formula & space group & system & functional & remark & mean phonon-defect scattering rate from the mass change alone (1 THz) [ns⁻¹] \\
\hline
β-gallia & C2/m, #12 & barium atom occupying a gallium lattice site (Ba$_\text{Ga}$), tetrahedral Ga position, defect charge -1, defect conc. 1E20/cm³, carrier–phonon scattering omitted & HSE06 (partly with r2SCAN force constants) + T-matrix and Boltzmann transport & the same calculation in r2SCAN missed its lab check on dopants that give free carriers; the longest shear waves are probably too slow & 0.081 \\